| Compound | Space group | Functional | Result |
|---|---|---|---|
| CsBaMg2F7 | P4/mmm | DFT (r2SCAN) | electron density of states mass 0.55 m_e; effective density of conduction states at 300 K 1e+19 per cm³; distance to the next conduction band 0.18 eV; hole mass 7.0 m_e; hole density of states mass 17 m_e; effective density of valence states at 300 K 1.7e+21 per cm³ |
| NiMnI4 | No. 166 | r2SCAN+U+rVV10 | electron density of states mass 5.6 m_e; effective density of conduction states at 300 K 3.3e+20 per cm³; distance to the next conduction band of its spin 0.07 eV; distance to the conduction bottom of the other spin 1.07 eV; hole mass 1.6 m_e; hole density of states mass 2.3 m_e |
| CsLuP2Se7 | No. 5 | r2SCAN+rVV10 | electron density of states mass 0.71 m_e; effective density of conduction states at 300 K 1.5e+19 per cm³; distance to the next conduction band 0.64 eV; hole mass 2.0 m_e; hole density of states mass 1.9 m_e; effective density of valence states at 300 K 6.7e+19 per cm³ |
| Na3LiNp2O6 | No. 2 | DFT (r2SCAN) | electron density of states mass 17 m_e; effective density of conduction states at 300 K 1.8e+21 per cm³; distance to the next conduction band of its spin 0.00 eV; hole mass 31 m_e; hole density of states mass 20 m_e; effective density of valence states at 300 K 2.3e+21 per cm³ |
| C10H6CuN4NiS4 | No. 131 | r2SCAN+rVV10 | electron density of states mass 6.5 m_e; effective density of conduction states at 300 K 4.2e+20 per cm³; distance to the next conduction band of its spin 0.00 eV; hole mass 1.3 m_e; hole density of states mass 1.4 m_e; effective density of valence states at 300 K 4.2e+19 per cm³ |
| Ba2ZnSe3 | No. 62 | r2SCAN+rVV10 | electron density of states mass 0.58 m_e; effective density of conduction states at 300 K 1.1e+19 per cm³; distance to the next conduction band 0.00 eV; hole mass 1.1 m_e; hole density of states mass 1.5 m_e; effective density of valence states at 300 K 4.5e+19 per cm³ |
| CaV3O5 | No. 11 | r2SCAN+U | electron density of states mass 7.5 m_e; effective density of conduction states at 300 K 5.1e+20 per cm³; distance to the next conduction band of its spin 0.00 eV; hole mass 3.5 m_e; hole density of states mass 6.7 m_e; effective density of valence states at 300 K 4.3e+20 per cm³ |
| SnCl4·5H2O | No. 15 | r2SCAN+rVV10 | electron density of states mass 0.87 m_e; effective density of conduction states at 300 K 2e+19 per cm³; distance to the next conduction band 0.52 eV; hole mass 14 m_e; hole density of states mass 16 m_e; effective density of valence states at 300 K 1.6e+21 per cm³ |
| orthorhombic silver tantalate | - | DFT (r2SCAN) | electron density of states mass 0.86 m_e; effective density of conduction states at 300 K 2e+19 per cm³; distance to the next conduction band 0.01 eV; hole mass 2.4 m_e; hole density of states mass 2.5 m_e; effective density of valence states at 300 K 1e+20 per cm³ |
| AcNiPuO6 | P312 | r2SCAN+U | electron density of states mass 18 m_e; effective density of conduction states at 300 K 1.9e+21 per cm³; distance to the next conduction band of its spin 0.00 eV; hole mass 4.8 m_e; hole density of states mass 7.4 m_e; effective density of valence states at 300 K 5e+20 per cm³ |
| LiLaOS | P4/nmm | DFT (r2SCAN) | electron density of states mass 0.84 m_e; effective density of conduction states at 300 K 1.9e+19 per cm³; distance to the next conduction band 0.08 eV; hole mass 1.4 m_e; hole density of states mass 2.6 m_e; effective density of valence states at 300 K 1.1e+20 per cm³ |
| RbCuBeSe2 | No. 67 | DFT (r2SCAN) | electron density of states mass 0.50 m_e; effective density of conduction states at 300 K 8.9e+18 per cm³; distance to the next conduction band 0.19 eV; hole mass 0.71 m_e; hole density of states mass 1.3 m_e; effective density of valence states at 300 K 3.5e+19 per cm³ |
| Li2TlLaO4 | I-42m | DFT (r2SCAN) | electron density of states mass 0.75 m_e; effective density of conduction states at 300 K 1.6e+19 per cm³; distance to the next conduction band 2.86 eV; hole mass 3.1 m_e; hole density of states mass 3.1 m_e; effective density of valence states at 300 K 1.4e+20 per cm³ |
| CaSnO3 | R-3 | DFT (r2SCAN) | electron density of states mass 0.39 m_e; effective density of conduction states at 300 K 6.2e+18 per cm³; distance to the next conduction band 3.25 eV; hole mass 3.6 m_e; hole density of states mass 17 m_e; effective density of valence states at 300 K 1.7e+21 per cm³ |
| RbAg2PSe4 | No. 121 | r2SCAN+rVV10 | electron density of states mass 0.19 m_e; effective density of conduction states at 300 K 2.1e+18 per cm³; distance to the next conduction band 2.13 eV; hole mass 0.50 m_e; hole density of states mass 0.49 m_e; effective density of valence states at 300 K 8.5e+18 per cm³ |
| AcFe2Cl8 | No. 2 | r2SCAN+U+rVV10 | electron density of states mass 10 m_e; effective density of conduction states at 300 K 8e+20 per cm³; distance to the next conduction band of its spin 0.00 eV; distance to the conduction bottom of the other spin 2.13 eV; hole mass 12 m_e; hole density of states mass 7.4 m_e |
| SrSnF6 | No. 148 | DFT (r2SCAN) | electron density of states mass 0.62 m_e; effective density of conduction states at 300 K 1.2e+19 per cm³; distance to the next conduction band 4.92 eV; hole mass 21 m_e; hole density of states mass 43 m_e; effective density of valence states at 300 K 7.1e+21 per cm³ |
| Bi7Ti4TaO21 | No. 5 | DFT (r2SCAN) | electron density of states mass 2.0 m_e; effective density of conduction states at 300 K 7.2e+19 per cm³; distance to the next conduction band 0.00 eV; hole mass 4.9 m_e; hole density of states mass 8.8 m_e; effective density of valence states at 300 K 6.5e+20 per cm³ |
| RbAgPaTe3 | No. 11 | r2SCAN+rVV10 | electron density of states mass 9.5 m_e; effective density of conduction states at 300 K 7.3e+20 per cm³; distance to the next conduction band of its spin 0.03 eV; hole density of states mass 17 m_e; effective density of valence states at 300 K 1.8e+21 per cm³; distance to the next valence band of its spin 0.03 eV |
| Dy2SiAt2 | No. 166 | r2SCAN+rVV10 | electron density of states mass 1.5 m_e; effective density of conduction states at 300 K 4.8e+19 per cm³; distance to the next conduction band 2.62 eV; hole mass 0.67 m_e; hole density of states mass 1.4 m_e; effective density of valence states at 300 K 4.1e+19 per cm³ |
| Mg2SCl2 | No. 164 | r2SCAN+rVV10 | electron density of states mass 1.3 m_e; effective density of conduction states at 300 K 3.5e+19 per cm³; distance to the next conduction band 1.31 eV; hole mass 1.4 m_e; hole density of states mass 4.1 m_e; effective density of valence states at 300 K 2.1e+20 per cm³ |
| samarium oxybromide | No. 129 | r2SCAN+rVV10 | electron density of states mass 0.74 m_e; effective density of conduction states at 300 K 1.6e+19 per cm³; distance to the next conduction band 0.31 eV; hole mass 1.9 m_e; hole density of states mass 3.8 m_e; effective density of valence states at 300 K 1.8e+20 per cm³ |
| NiFe3Sn2(PO4)6 | No. 146 | r2SCAN+U | electron density of states mass 13 m_e; effective density of conduction states at 300 K 1.2e+21 per cm³; distance to the next conduction band of its spin 0.27 eV; distance to the conduction bottom of the other spin 0.18 eV; hole density of states mass 17 m_e; effective density of valence states at 300 K 1.8e+21 per cm³ |
| Er(SO4)(OH) | P21/c | DFT (r2SCAN) | electron density of states mass 1.1 m_e; effective density of conduction states at 300 K 2.7e+19 per cm³; distance to the next conduction band 0.11 eV; hole mass 7.6 m_e; hole density of states mass 6.1 m_e; effective density of valence states at 300 K 3.8e+20 per cm³ |